GGA-PBEsol predicts that Cr4FeCoAl6 [Amm2] (remark: not the ground state) has a mass density of 5.250 g/cm^3, an avg. NN distance r_NN of 2.529 Å, a length of lattice vector a of 5.886 Å, a unit-cell edge length b of 4.153 Å, a lattice parameter c of 12.54 Å and an average distance from the Cr site to the atoms in its nearest-neighbour shell of 2.696 Å.
GGA-PBEsol gives Fe2AsO [Imma] a mass density of 5.804 g/cm^3, an avg. NN distance r_NN of 2.091 Å, a length of lattice vector a of 4.489 Å, a unit-cell edge length b of 4.490 Å, a lattice parameter c of 11.51 Å and an average of the 20 shortest interatomic distances from the As site of 3.251 Å.
r2SCAN+D3(BJ) predicts that Mo3PtS7Te [Pm] has a mass density of 5.831 g/cm^3, an avg. NN distance r_NN of 2.402 Å, a length of lattice vector a of 5.652 Å, a unit-cell edge length b of 3.316 Å, a lattice parameter c of 12.76 Å and a conventional unit-cell parameter β of 95.91 deg.
r2SCAN meta-GGA predicts that InGaPSb [R3m] has a mass density of 5.109 g/cm^3, an avg. NN distance r_NN of 2.558 Å, a length of lattice vector a of 4.241 Å, a lattice parameter c of 42.23 Å and an average of the 4 shortest interatomic distances from the Ga site of 2.529 Å.
rev-vdW-DF2 predicts that HfVSnS6 [P3m1] (spins alternating (10-10) planes) has a mass density of 4.802 g/cm^3 and an avg. NN distance r_NN of 2.498 Å.
r2SCAN meta-GGA predicts that AlBiTe [Cmc21] has a mass density of 5.948 g/cm^3, an avg. NN distance r_NN of 2.678 Å, a length of lattice vector a of 3.825 Å, a unit-cell edge length b of 16.53 Å, a lattice parameter c of 6.421 Å and an average of the 3 shortest interatomic distances from the Te site of 2.651 Å.
r2SCAN meta-GGA predicts that GeBi3O7 [C2221] has a mass density of 8.931 g/cm^3, an avg. NN distance r_NN of 2.079 Å, a length of lattice vector a of 7.678 Å, a unit-cell edge length b of 10.51 Å, a lattice parameter c of 7.480 Å and an average of the 6 shortest interatomic distances from the Ge site of 1.936 Å.
GGA-PBEsol gives Cr2Ir [Cmcm] a mass density of 13.29 g/cm^3, an avg. NN distance r_NN of 2.523 Å, a length of lattice vector a of 2.644 Å, a unit-cell edge length b of 13.57 Å, a lattice parameter c of 4.127 Å and an average of the 12 shortest interatomic distances from the Cr site of 2.600 Å.
r2SCAN meta-GGA predicts that ZnN6 [C2] (under 4 GPa pressure) has a mass density of 2.991 g/cm^3, an avg. NN distance r_NN of 1.278 Å, a shortest Zn nearest-neighbour distance of 1.938 Å, a distance from Zn to its farthest first-shell neighbor of 2.062 Å and a relative volume change of -15.02 %.
r2SCAN meta-GGA gives Sr3Tl [P4/mmm] a mass density of 4.319 g/cm^3, an avg. NN distance r_NN of 3.668 Å, a length of lattice vector a of 4.146 Å, a lattice parameter c of 10.45 Å and an average of the 8 shortest interatomic distances from the Tl site of 3.509 Å.
GGA-PBEsol gives Ru7Ni [Fm-3m] a mass density of 12.18 g/cm^3, an avg. NN distance r_NN of 2.643 Å, a length of lattice vector a of 7.476 Å and an average of the 12 shortest interatomic distances from the Ru site of 2.643 Å.
r2SCAN meta-GGA predicts that MgScPt4Ge2 [Amm2] has a mass density of 12.55 g/cm^3, an avg. NN distance r_NN of 2.587 Å, a length of lattice vector a of 7.121 Å, a unit-cell edge length b of 3.538 Å, a lattice parameter c of 10.45 Å and an average distance from the Ge site to the atoms in its nearest-neighbour shell of 2.620 Å.
r2SCAN meta-GGA gives Cr4Mg [I4/m] a mass density of 6.183 g/cm^3, an avg. NN distance r_NN of 2.496 Å, a length of lattice vector a of 6.620 Å, a lattice parameter c of 2.847 Å and an average of the 14 shortest interatomic distances from the Mg site of 2.735 Å.
r2SCAN meta-GGA gives Mg5NbO6 [C2/m] (remark: doubtful: a missing or small moment may come from starting with too little spin, or none) a mass density of 4.412 g/cm^3, an avg. NN distance r_NN of 2.071 Å, a length of lattice vector a of 5.248 Å, a unit-cell edge length b of 9.066 Å, a lattice parameter c of 5.222 Å and a conventional unit-cell parameter β of 109.9 deg.
r2SCAN meta-GGA gives Nb4Li3 [P6/mmm] a mass density of 5.629 g/cm^3, an avg. NN distance r_NN of 2.541 Å, a length of lattice vector a of 4.936 Å, a lattice parameter c of 5.487 Å and an average of the 12 shortest interatomic distances from the Li site of 2.829 Å.
HSE06 hybrid DFT gives Cu2GaAlS4 [Ama2] a mass density of 3.868 g/cm^3, an avg. NN distance r_NN of 2.247 Å, a length of lattice vector a of 7.562 Å, a unit-cell edge length b of 7.543 Å and a lattice parameter c of 10.60 Å.
r2SCAN meta-GGA gives CaBiSeS [R3m] a mass density of 5.658 g/cm^3, an avg. NN distance r_NN of 2.964 Å, a length of lattice vector a of 4.431 Å, a lattice parameter c of 18.64 Å and an average of the 6 shortest interatomic distances from the Bi site of 2.985 Å.
r2SCAN+D3(BJ) gives NaAs4N3O6 [P6/mmm] a mass density of 3.569 g/cm^3, an avg. NN distance r_NN of 1.749 Å, a length of lattice vector a of 5.209 Å, a lattice parameter c of 9.121 Å and an average of the 12 shortest interatomic distances from the Na site of 2.992 Å.
r2SCAN meta-GGA predicts that SrCu2GeSb2 [P-3m1] has a mass density of 6.474 g/cm^3, an avg. NN distance r_NN of 2.820 Å, a length of lattice vector a of 4.526 Å, a lattice parameter c of 7.675 Å and an average of the 12 shortest interatomic distances from the Ge site of 3.004 Å.
r2SCAN meta-GGA gives MgMo5Te8 [F-43m] a mass density of 6.750 g/cm^3, an avg. NN distance r_NN of 2.638 Å, a length of lattice vector a of 11.45 Å and an average of the 4 shortest interatomic distances from the Te site of 2.766 Å.
GGA-PBEsol predicts that Fe3Pt2PdNi6 [Pmm2] has a mass density of 11.82 g/cm^3, an avg. NN distance r_NN of 2.519 Å, a length of lattice vector a of 3.614 Å, a unit-cell edge length b of 3.637 Å, a lattice parameter c of 10.86 Å and an average of the 12 shortest interatomic distances from the Pt site of 2.601 Å.
r2SCAN meta-GGA predicts that Nb5CoSi2 [P-4m2] has a mass density of 7.725 g/cm^3, an avg. NN distance r_NN of 2.560 Å, a length of lattice vector a of 5.012 Å, a lattice parameter c of 4.961 Å and an average of the 14 shortest interatomic distances from the Nb site of 2.902 Å.
HSE06 hybrid DFT gives SrGa2AsPO7 [R3] a mass density of 3.842 g/cm^3, an avg. NN distance r_NN of 1.788 Å, a length of lattice vector a of 5.200 Å, a lattice parameter c of 24.64 Å and an average of the 6 shortest interatomic distances from the Sr site of 2.619 Å.
r2SCAN meta-GGA predicts that InPd6Te [P4/mmm] has a mass density of 11.22 g/cm^3, an avg. NN distance r_NN of 2.836 Å, a length of lattice vector a of 4.018 Å, a lattice parameter c of 8.079 Å and an average of the 12 shortest interatomic distances from the In site of 2.836 Å.